DFT results

Q: What does HSE give for Ba2CrO3Cl (P4/nmm)?
A: The computed electronic band gap is 3.36 eV.